formula & space group & case & functional & remark & result \\
\hline
W5O2N6 & P63/mmc & - & HSE & - & magnetic moment 0.00 μB/atom \\
LiFe2Ga4 & P4/mmm & (101) surface & r²SCAN & - & work function 3.77 eV \\
Li2RuVO6 & Pc & bands: r2scan & constrained RPA (on r2SCAN's bands without spin) & - & repulsion U in the frontier d bands by constrained RPA 1.8 eV; Hund's coupling J in the frontier d bands by constrained RPA 0.20 eV; ratio U/W of the frontier d bands by constrained RPA 0.78; ratio of the cost of moving an electron between two ions to its orbitals' spread by hopping 1.04 \\
Ti3MnFe4Co4AlSi3 & Fm-3m & - & r²SCAN & - & magnetic moment 0.38 μB/atom \\
VMo2O6 & P42/mnm & - & r2SCAN+U & - & magnetic moment 0.56 μB/atom \\
Pt3GeSe5 & Cm & - & r2SCAN+rVV10 & - & volume 20.0 Å³/atom \\
SrTaCu2As3 & C2 & - & r2SCAN+rVV10 & - & formation energy -0.55 eV/atom \\
(122)-oriented Ca3TbAlTi3O12 surface & Pc & - & r²SCAN & - & surface energy 1.39 J/m2 \\
Na3HgBiO & Cmcm & - & r²SCAN & - & volume 22.1 Å³/atom \\
HfTiMnC & I4mm & - & r²SCAN & - & shear modulus 105 GPa; Young's modulus 252 GPa \\
Ba5GeN2 & P21/m & - & r²SCAN & the magnetic order is undecided & magnetic moment 0.06 μB/atom \\
Ti2V3H & I-4m2 & (001) surface & r²SCAN & - & surface energy 1.73 J/m2 \\
Sr2ZnO2(SeO4) & I4/mcm & - & r²SCAN & - & density 4.91 g/cm³; energy above competing phases 66 meV/atom; cohesive energy 4.44 eV/atom \\
KCu2Cl4F & P-1 & - & r2SCAN+rVV10 & - & density 3.06 g/cm³; energy above competing phases 25 meV/atom; cohesive energy 3.29 eV/atom \\
zinc metavanadate (ZnV2O6) & Pbcn & - & r2SCAN+rVV10 & - & formation energy -2.38 eV/atom \\
stibnite antimony trisulfide & Pnma & - & G0W0@r2SCAN (with r2SCAN's spin-orbit coupling added) & - & theoretical least direct gap by G0W0 with spin-orbit coupling 1.93 eV; theoretical excess of the least direct gap over the band gap by G0W0 with spin-orbit coupling 0.07 eV \\
Ga3CrTe6 & P21/m & - & HSE06+D3 & - & theoretical band gap 0.14 eV \\
CaCu3HfTc3O12 & P1 & - & r2SCAN+U & - & magnetic moment 0.00 μB/atom \\
Ru3Bi5 & P21/m & - & r2SCAN+rVV10 & - & density 10.66 g/cm³ \\
ThZr3Ir4 & Pmm2 & - & r²SCAN & - & volume 19.8 Å³/atom \\
(001)-oriented NiPd2 surface & I4/mmm & - & r²SCAN & - & surface energy 1.64 J/m2 \\
BiNi2TiO6 & C2/m & - & r2SCAN+U+rVV10 & - & volume 12.8 Å³/atom \\
TlCd5O(OH)6F5 & Pm & - & r2SCAN+rVV10 & - & shear modulus 28 GPa \\
ZrNbC2 & R-3m & - & r²SCAN & - & volume 12.1 Å³/atom \\